{"compound": "Ir(111) with 8.8 F per nm² on its terrace", "system": "etch step *IrF4 + *F → IrF5(g) (the Ir is an adatom, and takes F from the terrace), 1.02 nm² cell", "method": "RPBE//r2SCAN+rVV10", "remark": "not checked against measurements; its electronic state is in doubt", "activation barrier relative to the initial state [eV]": 0.57, "reverse activation barrier relative to the adsorbed products [eV]": 0.15}
{"compound": "β-Si3N4(0001) with 6.0 NH2 and 6.0 NH per nm²", "system": "reaction N-H* + Hf(NEt2)4 → N-Hf(NEt2)3* + HNEt2 (first ligand exchange), 1.50 nm² cell", "method": "HSE06-D3(BJ)//r2SCAN+rVV10", "remark": "r2SCAN+rVV10 missed its lab check on barriers", "energy barrier measured from the adsorbed state [eV]": 1.19, "transition-state energy relative to the separated reactants [eV]": 0.16, "E_a,rev (from adsorbed products) [eV]": 0.23}
{"compound": "Mo(110), with half a layer of O in threefold hollows (2×1)", "system": "reaction H2S → SH* + H* (dissociative adsorption), 1.12 nm² cell", "method": "RPBE//r2SCAN+rVV10", "remark": "r2SCAN+rVV10 missed its lab check on barriers", "energy barrier measured from the adsorbed state [eV]": 0.27, "transition-state energy relative to the separated reactants [eV]": 0.16, "ΔE‡_rev [eV]": 0.63}
{"compound": "α-quartz SiO2(0001) with 9.7 OH per nm², all in geminal Si(OH)2 pairs", "system": "etch step (*O)SiF3 + HF(g) → *OH + SiF4(g) (HF breaking the last Si-O back bond, with a neighbouring group of the surface as the proton's relay; once the site has reacted with 1 HF), simulation cell with a 1.44 nm² cross-section parallel to the surface", "method": "ωB97M-V//r2SCAN+rVV10 with a CCSD(T) cluster correction", "remark": "r2SCAN+rVV10 missed its lab check on barriers; a higher saddle may lie on the way", "energy barrier from the adsorbed state [eV]": 1.15, "transition-state energy relative to the separated reactants [eV]": 0.67, "reverse activation barrier relative to the adsorbed products [eV]": 1.29}
{"compound": "4H-SiC (0001) surface with the remaining sites H-covered", "system": "reaction C3H8(g) → CH(CH3)2* + H* (dissociative adsorption) at two neighbouring top atoms (bare Si and bare Si), cell cross-section 0.98 nm² parallel to the surface", "method": "r2SCAN+rVV10", "remark": "this method missed its lab check on barriers; a higher saddle may lie on the way; a spin crossing wasn't calculated", "energy barrier measured from the adsorbed state [eV]": 0.84, "ΔE‡_rev [eV]": 2.96, "overall activation energy, largest rise from any state to a later one [eV]": 0.84}
{"compound": "Si(110) surface with all other surface sites capped by H", "system": "reaction Si2H5* → SiH* + SiH4(g) (elimination from an adsorbed fragment; the group's SiH3 leaves with one of its own H atoms) at two bonded surface atoms (Si-Si2H5 and Si-H), cell cross-section 1.25 nm² parallel to the surface", "method": "HSE06-D3(BJ)//r2SCAN+rVV10", "remark": "not checked against measurements; no saddle was found", "energy barrier [eV]": 2.21}
{"compound": "otherwise H-covered Si(110)", "system": "reaction Ge2H5* → GeH* + GeH4(g) (elimination from an adsorbed fragment; the group's GeH3 leaves with one of its own H atoms) at two bonded surface atoms (Ge-Ge2H5 and Ge-H), 1.25 nm² cell", "method": "r2SCAN+rVV10", "remark": "not checked against measurements; the products lie above the transition state; the saddle covers only part of the step", "energy barrier [eV]": 1.42, "E_a,overall incl. desorption (largest energy increase from any state to a later one) [eV]": 1.62}
{"compound": "clean TiN(100) surface", "system": "reaction Ru(tmm)(CO)3 → Ru(tmm)(CO)2* + CO* (Ru(tmm)(CO)3 = tricarbonyl(trimethylenemethane)ruthenium) at a full inhibitor layer of ethanethiol (bound by EtSH → C2H5S* + ½ H2; 5.0 per nm²), cell footprint 1.78 nm²", "method": "rev-vdW-DF2//r2SCAN+rVV10", "remark": "not checked against measurements; a higher saddle may lie on the way; from a constrained structure, not a true saddle; its electronic state is in doubt", "reaction barrier from the adsorbed state [eV]": 1.99}
{"compound": "uncovered amorphous InGaZnO4 surface", "system": "etch step *GaF2 + HF(g) → *GaF2-F + H (on 1 O) (HF splitting its H-F bond; once the site has reacted with 2 HF), simulation cell with a 1.16 nm² cross-section parallel to the surface", "method": "RPBE//r2SCAN+rVV10", "remark": "not checked against measurements; a lower path may exist; a surface atom is also pulled from its site; one patch of a glass that a learned potential made", "energy barrier from the adsorbed state [eV]": 0.59, "transition-state energy relative to the separated reactants [eV]": 0.30}
{"compound": "amorphous Al2O3 with 7.2 OH per nm²", "system": "reaction O-H* + HfCp(OMe)3 → O-Hf(C5H5)(OMe)2* + MeOH (HfCp(OMe)3 = (cyclopentadienyl)trimethoxohafnium), 1.11 nm² cell", "method": "HSE06-D3(BJ)//r2SCAN+rVV10", "remark": "r2SCAN+rVV10 missed its lab check on barriers; a lower path may exist; one patch of a glass that a learned potential made; the slab has a lower form", "reaction barrier from the adsorbed state [eV]": 0.27, "transition-state energy relative to the separated reactants [eV]": -1.70}
{"compound": "H-passivated AlN(000-1)", "system": "reaction H* + H* → H2(g) (recombinative desorption) at two neighbouring top atoms (N-H and N-H), fractional H surface coverage 0.75, slab supercell with 1.00 nm² surface area per side", "method": "rev-vdW-DF2//r2SCAN+rVV10", "remark": "r2SCAN+rVV10 missed its lab check on barriers; a spin crossing wasn't calculated; its electronic state is in doubt; the path was followed in a higher electronic state", "energy barrier [eV]": 5.01, "E_a,rev (from adsorbed products) [eV]": 0.33}
{"compound": "clean InN(0001) with a 2×2 In-adatom reconstruction", "system": "reaction H2O(g) → OH* + H* (dissociative adsorption; OH goes to the In rest atom and H to the In adatom) at an adatom and the nearest rest atom (bare In and bare In), cell cross-section 1.30 nm² parallel to the surface", "method": "HSE06-D3(BJ)//r2SCAN+rVV10", "remark": "r2SCAN+rVV10 missed its lab check on barriers", "energy barrier measured from the adsorbed state [eV]": 1.06, "transition-state energy relative to the separated reactants [eV]": 0.04}
{"compound": "hydroxylated monoclinic ZrO2(-111), with 4.5 bridging OH per nm²", "system": "reaction Ru(chd)(CO)3 → Ru(chd)(CO)2* + CO (Ru(chd)(CO)3 = tricarbonyl(1,3-cyclohexadiene)ruthenium), 1.33 nm² cell", "method": "optB88-vdW//r2SCAN+rVV10", "remark": "r2SCAN+rVV10 missed its lab check on barriers", "reaction barrier from the adsorbed state [eV]": 1.27, "transition-state energy relative to the separated reactants [eV]": 0.37}
{"compound": "hydroxylated (110) face of rutile SnO2 with 4.7 terminal OH and 4.7 bridging OH per nm²", "system": "reaction O-H* + O-GaMe2* → (O)2GaMe* + CH4 (later ligand exchange; following O-H* + GaMe3 → O-GaMe2* + CH4; the grafted Ga is bonded to one O and one OH of the surface), cell cross-section 1.29 nm² parallel to the surface", "method": "RPBE//r2SCAN+rVV10", "remark": "r2SCAN+rVV10 missed its lab check on barriers; other bonds change too; sensitive to the slab's thickness", "energy barrier [eV]": 1.23, "E_a,rev (from adsorbed products) [eV]": 0.74}
{"compound": "clean (001) surface of C54-TiSi2", "system": "reaction RuCp2 → C10H9Ru* + H* (by C-H scission, with further changes of bonds; RuCp2 = bis(cyclopentadienyl)ruthenium), cell footprint 1.57 nm²", "method": "rev-vdW-DF2//r2SCAN+rVV10", "remark": "r2SCAN+rVV10 missed its lab check on barriers; a higher saddle may lie on the way; includes a rearrangement of the surface; other bonds change too; the adsorbed molecule has a nearly broken bond; the slab has a lower form", "reaction barrier from the adsorbed state [eV]": 0.29}
{"compound": "native oxide of molybdenum, modeled as amorphous MoO3 with 4.1 OH per nm²", "system": "reaction Si(nPr)(OMe)3 → Si(nPr)(OMe)2* + OMe* (Si(nPr)(OMe)3 = trimethoxy(propyl)silane), cell footprint 1.46 nm²", "method": "ωB97M-V//r2SCAN+rVV10", "remark": "r2SCAN+rVV10 missed its lab check on barriers; from a constrained structure, not a true saddle; one patch of a glass that a learned potential made", "reaction barrier from the adsorbed state [eV]": 0.77, "transition-state energy relative to the separated reactants [eV]": -0.27}
{"compound": "Re(0001) with 1.0 O/nm² on the terrace", "system": "etch step *ReO2 + *O → ReO3(g) (the Re is an adatom, and takes O from the terrace), simulation cell with a 1.05 nm² cross-section parallel to the surface", "method": "r2SCAN+rVV10", "remark": "not checked against measurements; a higher saddle may lie on the way", "reaction barrier [eV]": 1.30, "reverse activation barrier relative to the adsorbed products [eV]": 0.49}
{"compound": "clean Ge(001)-2×1", "system": "reaction AsH3(g) → AsH2* + H* (dissociative adsorption) at the two atoms of one dimer (bare Ge and bare Ge), 2.56 nm² cell", "method": "RPBE//r2SCAN+rVV10", "remark": "r2SCAN+rVV10 missed its lab check on barriers", "energy barrier measured from the adsorbed state [eV]": 0.72, "transition-state energy relative to the separated reactants [eV]": 0.51, "ΔE‡_rev [eV]": 1.52}
{"compound": "H-covered diamond(111)", "system": "reaction H* + H* → H2(g) (recombinative desorption) at two neighbouring top atoms (C-H and C-H), calculated in a cell of 0.88 square nanometers", "method": "RPBE//r2SCAN+rVV10", "remark": "r2SCAN+rVV10 missed its lab check on barriers; a spin crossing wasn't calculated", "energy barrier [eV]": 4.05, "overall ΔE‡ including the desorption step (greatest rise from any state to any that follows it) [eV]": 4.05}
{"compound": "Ru(0001)-(2×2)-O (0.25 ML, hcp sites)", "system": "reaction Ru(dmbd)(CO)3 → Ru(dmbd)(CO)2* + CO* (Ru(dmbd)(CO)3 = tricarbonyl(2,3-dimethylbutadiene)ruthenium), cell footprint 1.01 nm²", "method": "optB88-vdW//r2SCAN+rVV10", "remark": "r2SCAN+rVV10 missed its lab check on barriers", "reaction barrier from the adsorbed state [eV]": 0.28, "transition-state energy relative to the separated reactants [eV]": -2.54}
{"compound": "clean Si(001)-2×1 having a lone arsenic atom in the subsurface position just under the site", "system": "reaction SiH4(g) → SiH3* + H* (dissociative adsorption) at the two atoms of one dimer (bare Si and bare Si), cell cross-section 2.36 nm² parallel to the surface", "method": "RPBE//r2SCAN+rVV10", "remark": "r2SCAN+rVV10 missed its lab check on barriers; its electronic state is in doubt", "energy barrier measured from the adsorbed state [eV]": 0.21, "transition-state energy relative to the separated reactants [eV]": 0.42, "ΔE‡_rev [eV]": 1.91, "overall activation energy, largest rise from any state to a later one [eV]": 0.42}
{"compound": "H-covered pseudomorphic Si0.75Ge0.25(001)-2×1 with the in-plane lattice of Si, film strain −1.0%", "system": "reaction PH3(g) + H* → PH2* + H2(g) (exchange with a surface group; the two bonds swap partners) at a surface Si atom, cell cross-section 2.36 nm² parallel to the surface", "method": "r2SCAN+rVV10", "remark": "not checked against measurements; one random arrangement of the alloy", "energy barrier measured from the adsorbed state [eV]": 2.09, "transition-state energy relative to the separated reactants [eV]": 1.89, "E_a,rev (from adsorbed products) [eV]": 2.19, "E_a,overall incl. desorption (largest energy increase from any state to a later one) [eV]": 2.09}
{"compound": "amorphous TiO2 with 4.1×10¹⁴ OH/cm²", "system": "reaction O-H* + MoOF4 → O-MoOF3* + HF, cell footprint 1.46 nm²", "method": "optB88-vdW//r2SCAN+rVV10", "remark": "r2SCAN+rVV10 missed its lab check on barriers; one patch of a glass that a learned potential made", "reaction barrier from the adsorbed state [eV]": 0.59, "transition-state energy relative to the separated reactants [eV]": -0.71}
{"compound": "pristine Cu(111)", "system": "reaction C6H6 → C6H5* + H* (by C-H scission), cell footprint 0.88 nm²", "method": "optB88-vdW//r2SCAN+rVV10", "remark": "r2SCAN+rVV10 missed its lab check on barriers", "reaction barrier from the adsorbed state [eV]": 1.81, "transition-state energy relative to the separated reactants [eV]": 1.18}
{"compound": "Si36O75H6 model of amorphous SiO2 with a 1:6 OH-to-Si ratio", "system": "reaction Si-OH + HF → Si-F + H2O of one molecule with one Si-OH bond, scissile bond 1.62 Å, one site picked for a low-lying TS, Si reaction center bound to 4 O, departing O bound to 1 H and 1 Si at 122° from the scissile bond", "method": "PBE0-D3(BJ) on r2SCAN+rVV10 geometries", "remark": "barely checked against measurements; the glass is a bond-switching model; probably about 0.2 eV too low, to judge by coupled cluster on molecules; the highest of 2 saddles", "E_act with respect to the molecule's most favorable state next to the bond [eV]": 0.97}